Simulation summary

r2SCAN gives Ni2Si deposited on Si (001), with Sc segregation an interface energy of 0.60 J/m².